With DFT (PBEsol), we obtain for ordered Na$_{0.5}$Li$_{0.5}$KS [C2] a hole mass (harmonic mean over directions) of 0.933 m_e.